## Fe6Al2O [Fm-3m], spins parallel
DFT-LDA results
density of states within about 0.2 eV of the Fermi energy: 1.399 states/eV per atom
near-EF spin polarization: -43.62 %
largest on-site spin moment: 0.843 μ_B

## SnGaIrCa [Cmc21, No. 36], at a pressure of 1 GPa
DFT (PBEsol) results
density of states within about 0.2 eV of the Fermi energy: 0.476 states/eV per atom